Computed values

Compound & Symmetry & Case & Functional & Theoretical direct band gap [eV] \\
\hline
ordered Ga$_{0.5}$Al$_{0.5}$N & #29 & (100) face, 5.4 Å thin film & HSE06@PBE & 3.604 \\